Calculated properties

PBEsol predicts that a nickel film strained to the in-plane lattice constant of bare TiC(100) (remark: the same calculation in r2SCAN+rVV10 missed its lab check on wetting) has a wetting energy per atom for monolayer 1 (relative to unstrained bulk metal, negative if wetting is favorable) of 0.81 eV, a formation energy per atom of monolayer 2 relative to the unstrained bulk metal of 0.07 eV, a formation energy per atom of monolayer 3 relative to the unstrained bulk metal of 0.02 eV, a change in surface energy on adding the first monolayer, relative to the bulk metal of 1.39 J m⁻² and a monolayer binding energy per adatom, relative to atoms in vacuum, for the first ML (> 0 if bound) of 4.65 eV.
rev-vdW-DF2 predicts that pseudomorphic Rh on Mo(100) (remark: the same calculation in r2SCAN+rVV10 missed its lab check on wetting) has a wetting energy per atom for monolayer 1 (relative to unstrained bulk metal, negative if wetting is favorable) of -0.74 eV, a change in surface energy on adding the first monolayer, relative to the bulk metal of -1.20 J m⁻², a monolayer binding energy per adatom, relative to atoms in vacuum, for the first ML (> 0 if bound) of 6.85 eV and a first-monolayer subsurface energy relative to the surface overlayer, per atom (negative if burial is favoured) of 1.16 eV.
rev-vdW-DF2 gives pseudomorphic Os on Mo(100) (remark: the same calculation in r2SCAN+rVV10 missed its lab check on wetting) a wetting energy per atom for monolayer 1 (relative to unstrained bulk metal, negative if wetting is favorable) of 0.03 eV, a formation energy per atom of monolayer 2 relative to the unstrained bulk metal of 1.13 eV, a formation energy per atom of monolayer 3 relative to the unstrained bulk metal of 0.84 eV, a change in surface energy on adding the first monolayer, relative to the bulk metal of 0.05 J m⁻², a monolayer binding energy per adatom, relative to atoms in vacuum, for the first ML (> 0 if bound) of 8.68 eV and a first-monolayer subsurface energy relative to the surface overlayer, per atom (negative if burial is favoured) of 0.39 eV.
rev-vdW-DF2 gives pseudomorphic Pd on Ir(110) (remark: the same calculation in r2SCAN+rVV10 missed its lab check on wetting) a wetting energy per atom for monolayer 1 (relative to unstrained bulk metal, negative if wetting is favorable) of -0.63 eV, a formation energy per atom of monolayer 2 relative to the unstrained bulk metal of -0.16 eV, a formation energy per atom of monolayer 3 relative to the unstrained bulk metal of 0.08 eV, a change in surface energy on adding the first monolayer, relative to the bulk metal of -0.95 J m⁻², a monolayer binding energy per adatom, relative to atoms in vacuum, for the first ML (> 0 if bound) of 4.65 eV and a first-monolayer subsurface energy relative to the surface overlayer, per atom (negative if burial is favoured) of 1.05 eV.
r²SCAN+rVV10 gives a fully strained (unrelaxed in-plane) epitaxial W layer on Pt(110) (remark: this method missed its lab check on wetting; the slab's magnetism may be an artefact) a wetting energy per atom for monolayer 1 (relative to unstrained bulk metal, negative if wetting is favorable) of 0.38 eV, a change in surface energy on adding the first monolayer, relative to the bulk metal of 0.56 J m⁻² and a monolayer binding energy per adatom, relative to atoms in vacuum, for the first ML (> 0 if bound) of 7.97 eV.
PBEsol gives a fully strained (unrelaxed in-plane) epitaxial Co layer on Pd(111) (remark: the same calculation in r2SCAN+rVV10 missed its lab check on wetting) a wetting energy per atom for monolayer 1 (relative to unstrained bulk metal, negative if wetting is favorable) of 0.59 eV, a formation energy per atom of monolayer 2 relative to the unstrained bulk metal of 0.09 eV, a formation energy per atom of monolayer 3 relative to the unstrained bulk metal of 0.35 eV, a change in surface energy on adding the first monolayer, relative to the bulk metal of 1.46 J m⁻², a monolayer binding energy per adatom, relative to atoms in vacuum, for the first ML (> 0 if bound) of 5.22 eV and a first-monolayer subsurface energy relative to the surface overlayer, per atom (negative if burial is favoured) of -0.55 eV.
rev-vdW-DF2 predicts that pseudomorphic Ru on Ag(111) (remark: the same calculation in r2SCAN+rVV10 missed its lab check on wetting) has a wetting energy per atom for monolayer 1 (relative to unstrained bulk metal, negative if wetting is favorable) of 1.89 eV, a formation energy per atom of monolayer 2 relative to the unstrained bulk metal of -0.24 eV, a formation energy per atom of monolayer 3 relative to the unstrained bulk metal of 0.23 eV, a change in surface energy on adding the first monolayer, relative to the bulk metal of 4.15 J m⁻², a monolayer binding energy per adatom, relative to atoms in vacuum, for the first ML (> 0 if bound) of 5.27 eV and a first-monolayer subsurface energy relative to the surface overlayer, per atom (negative if burial is favoured) of -0.47 eV.
r²SCAN+rVV10 predicts that a fully strained (unrelaxed in-plane) epitaxial V layer on Ti(0001) (remark: this method missed its lab check on wetting; the slab's magnetism may be an artefact) has a wetting energy per atom for monolayer 1 (relative to unstrained bulk metal, negative if wetting is favorable) of 0.33 eV, a formation energy per atom of monolayer 2 relative to the unstrained bulk metal of 0.14 eV, a formation energy per atom of monolayer 3 relative to the unstrained bulk metal of 0.24 eV, a change in surface energy on adding the first monolayer, relative to the bulk metal of 0.72 J m⁻², a monolayer binding energy per adatom, relative to atoms in vacuum, for the first ML (> 0 if bound) of 4.58 eV and a first-monolayer subsurface energy relative to the surface overlayer, per atom (negative if burial is favoured) of -0.01 eV.
r²SCAN+rVV10 predicts that a fully strained (unrelaxed in-plane) epitaxial Cu layer on Au(111) (remark: this method missed its lab check on wetting) has a wetting energy per atom for monolayer 1 (relative to unstrained bulk metal, negative if wetting is favorable) of 0.49 eV, a formation energy per atom of monolayer 2 relative to the unstrained bulk metal of 0.17 eV, a formation energy per atom of monolayer 3 relative to the unstrained bulk metal of 0.25 eV, a change in surface energy on adding the first monolayer, relative to the bulk metal of 1.08 J m⁻², a monolayer binding energy per adatom, relative to atoms in vacuum, for the first ML (> 0 if bound) of 3.65 eV and a first-monolayer subsurface energy relative to the surface overlayer, per atom (negative if burial is favoured) of -0.53 eV.
rev-vdW-DF2 predicts that a fully strained (unrelaxed in-plane) epitaxial Nb layer on Au(110) (remark: the same calculation in r2SCAN+rVV10 missed its lab check on wetting) has a wetting energy per atom for monolayer 1 (relative to unstrained bulk metal, negative if wetting is favorable) of 1.07 eV, a formation energy per atom of monolayer 2 relative to the unstrained bulk metal of 0.10 eV, a formation energy per atom of monolayer 3 relative to the unstrained bulk metal of -0.09 eV, a change in surface energy on adding the first monolayer, relative to the bulk metal of 1.42 J m⁻² and a first-monolayer subsurface energy relative to the surface overlayer, per atom (negative if burial is favoured) of -1.15 eV.
r²SCAN+rVV10 predicts that a rhenium film strained to the in-plane lattice constant of bare TaC(100) (remark: this method missed its lab check on wetting) has a wetting energy per atom for monolayer 1 (relative to unstrained bulk metal, negative if wetting is favorable) of 1.98 eV, a formation energy per atom of monolayer 2 relative to the unstrained bulk metal of -0.54 eV, a formation energy per atom of monolayer 3 relative to the unstrained bulk metal of 0.33 eV, a change in surface energy on adding the first monolayer, relative to the bulk metal of 3.20 J m⁻² and a monolayer binding energy per adatom, relative to atoms in vacuum, for the first ML (> 0 if bound) of 5.98 eV.
r²SCAN+rVV10 gives a coherently strained Rh film on clean W-terminated WC(0001) (remark: this method missed its lab check on wetting) a wetting energy per atom for monolayer 1 (relative to unstrained bulk metal, negative if wetting is favorable) of -0.97 eV, a formation energy per atom of monolayer 2 relative to the unstrained bulk metal of 0.52 eV, a formation energy per atom of monolayer 3 relative to the unstrained bulk metal of 0.19 eV, a change in surface energy on adding the first monolayer, relative to the bulk metal of -2.12 J m⁻² and a monolayer binding energy per adatom, relative to atoms in vacuum, for the first ML (> 0 if bound) of 6.76 eV.
RPBE gives a fully strained (unrelaxed in-plane) epitaxial V layer on Pd(111) (remark: the same calculation in r2SCAN+rVV10 missed its lab check on wetting; the slab's magnetism may be an artefact) a wetting energy per atom for monolayer 1 (relative to unstrained bulk metal, negative if wetting is favorable) of 0.41 eV, a formation energy per atom of monolayer 2 relative to the unstrained bulk metal of -0.21 eV, a formation energy per atom of monolayer 3 relative to the unstrained bulk metal of 0.08 eV, a change in surface energy on adding the first monolayer, relative to the bulk metal of 0.96 J m⁻², a monolayer binding energy per adatom, relative to atoms in vacuum, for the first ML (> 0 if bound) of 4.42 eV and a first-monolayer subsurface energy relative to the surface overlayer, per atom (negative if burial is favoured) of -1.17 eV.
PBEsol predicts that a fully strained (unrelaxed in-plane) epitaxial Ta layer on Pd(111) (remark: the same calculation in r2SCAN+rVV10 missed its lab check on wetting) has a wetting energy per atom for monolayer 1 (relative to unstrained bulk metal, negative if wetting is favorable) of 0.28 eV, a formation energy per atom of monolayer 2 relative to the unstrained bulk metal of 0.04 eV, a formation energy per atom of monolayer 3 relative to the unstrained bulk metal of 0.31 eV, a change in surface energy on adding the first monolayer, relative to the bulk metal of 0.69 J m⁻², a monolayer binding energy per adatom, relative to atoms in vacuum, for the first ML (> 0 if bound) of 8.65 eV and a first-monolayer subsurface energy relative to the surface overlayer, per atom (negative if burial is favoured) of -1.15 eV.
rev-vdW-DF2 gives a fully strained (unrelaxed in-plane) epitaxial Ti layer on Pt(110) (remark: the same calculation in r2SCAN+rVV10 missed its lab check on wetting) a wetting energy per atom for monolayer 1 (relative to unstrained bulk metal, negative if wetting is favorable) of -1.91 eV, a formation energy per atom of monolayer 2 relative to the unstrained bulk metal of 0.40 eV, a formation energy per atom of monolayer 3 relative to the unstrained bulk metal of -0.31 eV, a change in surface energy on adding the first monolayer, relative to the bulk metal of -2.77 J m⁻², a monolayer binding energy per adatom, relative to atoms in vacuum, for the first ML (> 0 if bound) of 7.30 eV and a first-monolayer subsurface energy relative to the surface overlayer, per atom (negative if burial is favoured) of -0.76 eV.
r²SCAN+rVV10 gives pseudomorphic Mg on Nb(100) (remark: this method missed its lab check on wetting) a wetting energy per atom for monolayer 1 (relative to unstrained bulk metal, negative if wetting is favorable) of -0.77 eV, a formation energy per atom of monolayer 2 relative to the unstrained bulk metal of 0.01 eV, a formation energy per atom of monolayer 3 relative to the unstrained bulk metal of 0.00 eV, a change in surface energy on adding the first monolayer, relative to the bulk metal of -1.13 J m⁻², a monolayer binding energy per adatom, relative to atoms in vacuum, for the first ML (> 0 if bound) of 2.58 eV and a first-monolayer subsurface energy relative to the surface overlayer, per atom (negative if burial is favoured) of 2.18 eV.
PBEsol gives a fully strained (unrelaxed in-plane) epitaxial Zr layer on Mg(0001) (remark: the same calculation in r2SCAN+rVV10 missed its lab check on wetting) a wetting energy per atom for monolayer 1 (relative to unstrained bulk metal, negative if wetting is favorable) of 0.78 eV, a formation energy per atom of monolayer 2 relative to the unstrained bulk metal of -0.15 eV, a formation energy per atom of monolayer 3 relative to the unstrained bulk metal of 0.01 eV, a change in surface energy on adding the first monolayer, relative to the bulk metal of 1.43 J m⁻², a monolayer binding energy per adatom, relative to atoms in vacuum, for the first ML (> 0 if bound) of 6.01 eV and a first-monolayer subsurface energy relative to the surface overlayer, per atom (negative if burial is favoured) of -0.46 eV.
PBEsol predicts that pseudomorphic Re/ML-WSe2, where ML denotes a single layer of WSe2 (remark: the same calculation in r2SCAN+rVV10 missed its lab check on wetting; a form with a torn or sheared substrate is lower) has a wetting energy per atom for monolayer 1 (relative to unstrained bulk metal, negative if wetting is favorable) of 4.81 eV, a formation energy per atom of monolayer 2 relative to the unstrained bulk metal of -0.90 eV, a change in surface energy on adding the first monolayer, relative to the bulk metal of 8.31 J m⁻² and a monolayer binding energy per adatom, relative to atoms in vacuum, for the first ML (> 0 if bound) of 3.98 eV.
r²SCAN+rVV10 gives a fully strained (unrelaxed in-plane) epitaxial Os layer on Pd(100) (remark: this method missed its lab check on wetting; the slab's magnetism may be an artefact) a wetting energy per atom for monolayer 1 (relative to unstrained bulk metal, negative if wetting is favorable) of 1.63 eV, a formation energy per atom of monolayer 2 relative to the unstrained bulk metal of -0.24 eV, a formation energy per atom of monolayer 3 relative to the unstrained bulk metal of 0.46 eV, a change in surface energy on adding the first monolayer, relative to the bulk metal of 3.45 J m⁻², a monolayer binding energy per adatom, relative to atoms in vacuum, for the first ML (> 0 if bound) of 6.93 eV and a first-monolayer subsurface energy relative to the surface overlayer, per atom (negative if burial is favoured) of -0.99 eV.
r²SCAN+rVV10 gives pseudomorphic Al/ML-WS2, where ML denotes a single layer of WS2 (remark: this method missed its lab check on wetting) a wetting energy per atom for monolayer 1 (relative to unstrained bulk metal, negative if wetting is favorable) of 1.17 eV, a formation energy per atom of monolayer 2 relative to the unstrained bulk metal of 0.29 eV, a formation energy per atom of monolayer 3 relative to the unstrained bulk metal of 0.11 eV, a change in surface energy on adding the first monolayer, relative to the bulk metal of 2.16 J m⁻² and a monolayer binding energy per adatom, relative to atoms in vacuum, for the first ML (> 0 if bound) of 2.56 eV.
RPBE predicts that a fully strained (unrelaxed in-plane) epitaxial Ni layer on Ir(110) (remark: the same calculation in r2SCAN+rVV10 missed its lab check on wetting) has a wetting energy per atom for monolayer 1 (relative to unstrained bulk metal, negative if wetting is favorable) of -0.39 eV, a formation energy per atom of monolayer 2 relative to the unstrained bulk metal of 0.14 eV, a change in surface energy on adding the first monolayer, relative to the bulk metal of -0.58 J m⁻², a monolayer binding energy per adatom, relative to atoms in vacuum, for the first ML (> 0 if bound) of 4.52 eV and a first-monolayer subsurface energy relative to the surface overlayer, per atom (negative if burial is favoured) of 0.59 eV.
RPBE predicts that pseudomorphic W on Ta(110) (remark: the same calculation in r2SCAN+rVV10 missed its lab check on wetting) has a wetting energy per atom for monolayer 1 (relative to unstrained bulk metal, negative if wetting is favorable) of 0.34 eV, a formation energy per atom of monolayer 2 relative to the unstrained bulk metal of 0.08 eV, a formation energy per atom of monolayer 3 relative to the unstrained bulk metal of 0.10 eV, a change in surface energy on adding the first monolayer, relative to the bulk metal of 0.70 J m⁻², a monolayer binding energy per adatom, relative to atoms in vacuum, for the first ML (> 0 if bound) of 7.31 eV and a first-monolayer subsurface energy relative to the surface overlayer, per atom (negative if burial is favoured) of -0.36 eV.
r²SCAN+rVV10 gives pseudomorphic Au on W(110) (remark: this method missed its lab check on wetting) a wetting energy per atom for monolayer 1 (relative to unstrained bulk metal, negative if wetting is favorable) of -0.58 eV, a formation energy per atom of monolayer 2 relative to the unstrained bulk metal of -0.09 eV, a formation energy per atom of monolayer 3 relative to the unstrained bulk metal of 0.03 eV, a change in surface energy on adding the first monolayer, relative to the bulk metal of -1.32 J m⁻², a monolayer binding energy per adatom, relative to atoms in vacuum, for the first ML (> 0 if bound) of 4.40 eV and a first-monolayer subsurface energy relative to the surface overlayer, per atom (negative if burial is favoured) of 1.73 eV.
RPBE predicts that pseudomorphic W on Ti(0001) (remark: the same calculation in r2SCAN+rVV10 missed its lab check on wetting; the slab's magnetism may be an artefact) has a wetting energy per atom for monolayer 1 (relative to unstrained bulk metal, negative if wetting is favorable) of 0.70 eV, a formation energy per atom of monolayer 2 relative to the unstrained bulk metal of 0.25 eV, a formation energy per atom of monolayer 3 relative to the unstrained bulk metal of 0.38 eV, a change in surface energy on adding the first monolayer, relative to the bulk metal of 1.48 J m⁻², a monolayer binding energy per adatom, relative to atoms in vacuum, for the first ML (> 0 if bound) of 6.95 eV and a first-monolayer subsurface energy relative to the surface overlayer, per atom (negative if burial is favoured) of -0.45 eV.
rev-vdW-DF2 gives pseudomorphic Ru on the (100) surface of fcc Co (remark: the same calculation in r2SCAN+rVV10 missed its lab check on wetting) a wetting energy per atom for monolayer 1 (relative to unstrained bulk metal, negative if wetting is favorable) of 0.49 eV, a formation energy per atom of monolayer 2 relative to the unstrained bulk metal of 0.62 eV, a formation energy per atom of monolayer 3 relative to the unstrained bulk metal of 0.47 eV, a change in surface energy on adding the first monolayer, relative to the bulk metal of 1.29 J m⁻², a monolayer binding energy per adatom, relative to atoms in vacuum, for the first ML (> 0 if bound) of 6.67 eV and a first-monolayer subsurface energy relative to the surface overlayer, per atom (negative if burial is favoured) of 0.18 eV.
RPBE predicts that a fully strained (unrelaxed in-plane) epitaxial Pd layer on Au(111) (remark: the same calculation in r2SCAN+rVV10 missed its lab check on wetting; this method wrongly makes the bulk metal magnetic) has a wetting energy per atom for monolayer 1 (relative to unstrained bulk metal, negative if wetting is favorable) of 0.22 eV, a formation energy per atom of monolayer 2 relative to the unstrained bulk metal of 0.11 eV, a formation energy per atom of monolayer 3 relative to the unstrained bulk metal of 0.03 eV and a change in surface energy on adding the first monolayer, relative to the bulk metal of 0.46 J m⁻².
PBEsol predicts that pseudomorphic Cu on fcc Co(111) (remark: the same calculation in r2SCAN+rVV10 missed its lab check on wetting) has a wetting energy per atom for monolayer 1 (relative to unstrained bulk metal, negative if wetting is favorable) of -0.13 eV, a formation energy per atom of monolayer 2 relative to the unstrained bulk metal of -0.01 eV, a formation energy per atom of monolayer 3 relative to the unstrained bulk metal of 0.01 eV, a change in surface energy on adding the first monolayer, relative to the bulk metal of -0.40 J m⁻², a monolayer binding energy per adatom, relative to atoms in vacuum, for the first ML (> 0 if bound) of 4.21 eV and a first-monolayer subsurface energy relative to the surface overlayer, per atom (negative if burial is favoured) of 0.45 eV.
rev-vdW-DF2 gives a hafnium film strained to the in-plane lattice constant of bare TiN(100) (remark: the same calculation in r2SCAN+rVV10 missed its lab check on wetting) a wetting energy per atom for monolayer 1 (relative to unstrained bulk metal, negative if wetting is favorable) of 0.17 eV, a formation energy per atom of monolayer 2 relative to the unstrained bulk metal of 0.00 eV, a formation energy per atom of monolayer 3 relative to the unstrained bulk metal of 0.07 eV, a change in surface energy on adding the first monolayer, relative to the bulk metal of 0.30 J m⁻² and a monolayer binding energy per adatom, relative to atoms in vacuum, for the first ML (> 0 if bound) of 6.31 eV.
r²SCAN+rVV10 predicts that pseudomorphic Zr on Hf(0001) (remark: this method missed its lab check on wetting; the slab's magnetism may be an artefact) has a wetting energy per atom for monolayer 1 (relative to unstrained bulk metal, negative if wetting is favorable) of -0.12 eV, a formation energy per atom of monolayer 2 relative to the unstrained bulk metal of 0.02 eV, a formation energy per atom of monolayer 3 relative to the unstrained bulk metal of 0.00 eV, a change in surface energy on adding the first monolayer, relative to the bulk metal of -0.21 J m⁻², a monolayer binding energy per adatom, relative to atoms in vacuum, for the first ML (> 0 if bound) of 6.07 eV and a first-monolayer subsurface energy relative to the surface overlayer, per atom (negative if burial is favoured) of 0.14 eV.
PBEsol predicts that a coherently strained Co film on clean W-terminated WC(0001) (remark: the same calculation in r2SCAN+rVV10 missed its lab check on wetting) has a wetting energy per atom for monolayer 1 (relative to unstrained bulk metal, negative if wetting is favorable) of 0.10 eV, a formation energy per atom of monolayer 2 relative to the unstrained bulk metal of 0.54 eV, a formation energy per atom of monolayer 3 relative to the unstrained bulk metal of 0.50 eV, a change in surface energy on adding the first monolayer, relative to the bulk metal of 0.21 J m⁻² and a monolayer binding energy per adatom, relative to atoms in vacuum, for the first ML (> 0 if bound) of 5.72 eV.
RPBE gives a fully strained (unrelaxed in-plane) epitaxial Os layer on Cu(100) (remark: the same calculation in r2SCAN+rVV10 missed its lab check on wetting) a wetting energy per atom for monolayer 1 (relative to unstrained bulk metal, negative if wetting is favorable) of 1.42 eV, a formation energy per atom of monolayer 2 relative to the unstrained bulk metal of 0.44 eV, a formation energy per atom of monolayer 3 relative to the unstrained bulk metal of 0.40 eV, a change in surface energy on adding the first monolayer, relative to the bulk metal of 3.38 J m⁻², a monolayer binding energy per adatom, relative to atoms in vacuum, for the first ML (> 0 if bound) of 6.17 eV and a first-monolayer subsurface energy relative to the surface overlayer, per atom (negative if burial is favoured) of -0.36 eV.
PBEsol gives a fully strained (unrelaxed in-plane) epitaxial Al layer on Pt(100) (remark: the same calculation in r2SCAN+rVV10 missed its lab check on wetting) a wetting energy per atom for monolayer 1 (relative to unstrained bulk metal, negative if wetting is favorable) of -1.41 eV, a formation energy per atom of monolayer 2 relative to the unstrained bulk metal of -0.28 eV, a formation energy per atom of monolayer 3 relative to the unstrained bulk metal of -0.02 eV, a change in surface energy on adding the first monolayer, relative to the bulk metal of -2.94 J m⁻², a monolayer binding energy per adatom, relative to atoms in vacuum, for the first ML (> 0 if bound) of 5.22 eV and a first-monolayer subsurface energy relative to the surface overlayer, per atom (negative if burial is favoured) of -1.36 eV.